{"formula": "Lu₂BiO₂", "sg": "I4/mmm, #139", "xc": "r2SCAN meta-GGA", "5d-projected local density of states at the Fermi level per eV per lutetium atom": 0.050, "4f-projected local density of states at the Fermi level per eV per lutetium atom": 0.001, "6s-projected local density of states at the Fermi level per eV per bismuth atom": 0.016, "6p-projected local density of states at the Fermi level per eV per bismuth atom": 0.37, "2p-projected local density of states at the Fermi level per eV per oxygen atom": 0.009}
{"formula": "Sc₃AgAu₂", "sg": "P3̄m1, #164", "xc": "r2SCAN meta-GGA", "3d-projected local density of states at the Fermi level per eV per scandium atom": 0.82, "4d-projected local density of states at the Fermi level per eV per silver atom": 0.065, "5d-projected local density of states at the Fermi level per eV per gold atom": 0.090}
{"formula": "Sr₂NiCuSb₂", "sg": "P6̄m2, #187", "xc": "r2SCAN+rVV10", "4d-projected local density of states at the Fermi level per eV per strontium atom": 0.20, "3d-projected local density of states at the Fermi level per eV per nickel atom": 1.45, "3d-projected local density of states at the Fermi level per eV per copper atom": 0.091, "5s-projected local density of states at the Fermi level per eV per antimony atom": 0.010, "5p-projected local density of states at the Fermi level per eV per antimony atom": 0.40}
{"formula": "Ba₂Sr₃Zn₇", "sg": "P6̄2m, #189", "xc": "r2SCAN meta-GGA", "5d-projected local density of states at the Fermi level per eV per barium atom": 1.20, "4d-projected local density of states at the Fermi level per eV per strontium atom": 0.66, "3d-projected local density of states at the Fermi level per eV per zinc atom": 0.005}
{"formula": "YRhPtSi₂", "sg": "I4̄m2, #119", "xc": "r2SCAN meta-GGA", "4d-projected local density of states at the Fermi level per eV per yttrium atom": 0.63, "4d-projected local density of states at the Fermi level per eV per rhodium atom": 0.63, "5d-projected local density of states at the Fermi level per eV per platinum atom": 0.35, "3p-projected local density of states at the Fermi level per eV per silicon atom": 0.29}
{"formula": "Sr₃PdCu", "sg": "P2₁/m, #11", "xc": "r2SCAN meta-GGA", "4d-projected local density of states at the Fermi level per eV per strontium atom": 0.62, "4d-projected local density of states at the Fermi level per eV per palladium atom": 0.092, "3d-projected local density of states at the Fermi level per eV per copper atom": 0.053}
{"formula": "RhPt₂Cu₈", "sg": "C2/m, #12", "xc": "r2SCAN meta-GGA", "4d-projected local density of states at the Fermi level per eV per rhodium atom": 0.95, "5d-projected local density of states at the Fermi level per eV per platinum atom": 0.37, "3d-projected local density of states at the Fermi level per eV per copper atom": 0.13}
{"formula": "Y₂Au₄ZnGa₃", "sg": "P4̄m2, #115", "xc": "r2SCAN meta-GGA", "4d-projected local density of states at the Fermi level per eV per yttrium atom": 0.91, "5d-projected local density of states at the Fermi level per eV per gold atom": 0.11, "3d-projected local density of states at the Fermi level per eV per zinc atom": 0.011, "4s-projected local density of states at the Fermi level per eV per gallium atom": 0.043, "4p-projected local density of states at the Fermi level per eV per gallium atom": 0.47}
{"formula": "Sr2IrSi", "sg": "Amm2", "xc": "r2SCAN meta-GGA", "4d-projected local density of states at the Fermi level per eV per strontium atom": 0.31, "5d-projected local density of states at the Fermi level per eV per iridium atom": 0.41, "3p-projected local density of states at the Fermi level per eV per silicon atom": 0.43}
{"formula": "Mn8Co", "sg": "I4/mmm", "xc": "r2SCAN meta-GGA", "3d-projected local density of states at the Fermi level per eV per manganese atom": 0.55, "3d-projected local density of states at the Fermi level per eV per cobalt atom": 0.24}
{"formula": "Mg₂Rh₄GaGe", "sg": "P4/mmm, #123", "xc": "r2SCAN meta-GGA", "4d-projected local density of states at the Fermi level per eV per rhodium atom": 0.27, "4s-projected local density of states at the Fermi level per eV per gallium atom": 0.031, "4p-projected local density of states at the Fermi level per eV per gallium atom": 0.11, "4s-projected local density of states at the Fermi level per eV per germanium atom": 0.025, "4p-projected local density of states at the Fermi level per eV per germanium atom": 0.13}
{"formula": "LaAu7Ga5", "sg": "Imm2", "xc": "r2SCAN meta-GGA", "5d-projected local density of states at the Fermi level per eV per lanthanum atom": 0.46, "4f-projected local density of states at the Fermi level per eV per lanthanum atom": 0.068, "5d-projected local density of states at the Fermi level per eV per gold atom": 0.069, "4s-projected local density of states at the Fermi level per eV per gallium atom": 0.072, "4p-projected local density of states at the Fermi level per eV per gallium atom": 0.20}
{"formula": "Y3InSe2", "sg": "Immm", "xc": "r2SCAN+rVV10", "4d-projected local density of states at the Fermi level per eV per yttrium atom": 0.29, "5s-projected local density of states at the Fermi level per eV per indium atom": 0.003, "5p-projected local density of states at the Fermi level per eV per indium atom": 0.20, "4p-projected local density of states at the Fermi level per eV per selenium atom": 0.034}
{"formula": "Ag₂InGeSe₄", "sg": "Pmn2₁, #31", "xc": "r2SCAN+rVV10", "4d-projected local density of states at the Fermi level per eV per silver atom": 0.023, "5s-projected local density of states at the Fermi level per eV per indium atom": 0.10, "5p-projected local density of states at the Fermi level per eV per indium atom": 0.14, "4s-projected local density of states at the Fermi level per eV per germanium atom": 0.21, "4p-projected local density of states at the Fermi level per eV per germanium atom": 0.11, "4p-projected local density of states at the Fermi level per eV per selenium atom": 0.14}
{"formula": "MgAg4Ga2", "sg": "Fddd", "xc": "r2SCAN meta-GGA", "4d-projected local density of states at the Fermi level per eV per silver atom": 0.039, "4s-projected local density of states at the Fermi level per eV per gallium atom": 0.069, "4p-projected local density of states at the Fermi level per eV per gallium atom": 0.36}
{"formula": "Ac2MnScO6", "sg": "P4/mmm", "xc": "r2SCAN+U", "3d-projected local density of states at the Fermi level per eV per manganese atom": 0.28, "3d-projected local density of states at the Fermi level per eV per scandium atom": 0.011, "6d-projected local density of states at the Fermi level per eV per actinium atom": 0.001, "5f-projected local density of states at the Fermi level per eV per actinium atom": 0.002, "2p-projected local density of states at the Fermi level per eV per oxygen atom": 0.038}
{"formula": "SrAu₃Sn₂", "sg": "C2/m, #12", "xc": "r2SCAN meta-GGA", "4d-projected local density of states at the Fermi level per eV per strontium atom": 0.26, "5d-projected local density of states at the Fermi level per eV per gold atom": 0.071, "5s-projected local density of states at the Fermi level per eV per tin atom": 0.065, "5p-projected local density of states at the Fermi level per eV per tin atom": 0.39}
{"formula": "Pt₃IrS₈", "sg": "R3̄m, #166", "xc": "r2SCAN+rVV10", "5d-projected local density of states at the Fermi level per eV per platinum atom": 0.12, "5d-projected local density of states at the Fermi level per eV per iridium atom": 1.06, "3p-projected local density of states at the Fermi level per eV per sulfur atom": 0.44}
{"formula": "ZrH2Cl3", "sg": "P63/mmc", "xc": "r2SCAN+rVV10", "4d-projected local density of states at the Fermi level per eV per zirconium atom": 0.32, "1s-projected local density of states at the Fermi level per eV per hydrogen atom": 0.00, "3p-projected local density of states at the Fermi level per eV per chlorine atom": 0.024}
{"formula": "Ti₃NbFe₈", "sg": "R3m, #160", "xc": "r2SCAN meta-GGA", "3d-projected local density of states at the Fermi level per eV per titanium atom": 0.66, "4d-projected local density of states at the Fermi level per eV per niobium atom": 0.91, "3d-projected local density of states at the Fermi level per eV per iron atom": 0.47}
{"formula": "NbV₂Si₆", "sg": "C222, #21", "xc": "r2SCAN meta-GGA", "4d-projected local density of states at the Fermi level per eV per niobium atom": 0.83, "3d-projected local density of states at the Fermi level per eV per vanadium atom": 1.34, "3p-projected local density of states at the Fermi level per eV per silicon atom": 0.11}
{"formula": "RuAl₂", "sg": "I4/mmm, #139", "xc": "r2SCAN meta-GGA", "4d-projected local density of states at the Fermi level per eV per ruthenium atom": 0.069, "3p-projected local density of states at the Fermi level per eV per aluminum atom": 0.016}
{"formula": "MgNb₅Ru₆", "sg": "Immm, #71", "xc": "r2SCAN meta-GGA", "4d-projected local density of states at the Fermi level per eV per niobium atom": 0.74, "4d-projected local density of states at the Fermi level per eV per ruthenium atom": 0.62}
{"formula": "LaThNi₂", "sg": "P2₁/m, #11", "xc": "r2SCAN meta-GGA", "5d-projected local density of states at the Fermi level per eV per lanthanum atom": 0.78, "4f-projected local density of states at the Fermi level per eV per lanthanum atom": 0.085, "6d-projected local density of states at the Fermi level per eV per thorium atom": 0.84, "5f-projected local density of states at the Fermi level per eV per thorium atom": 0.20, "3d-projected local density of states at the Fermi level per eV per nickel atom": 0.27}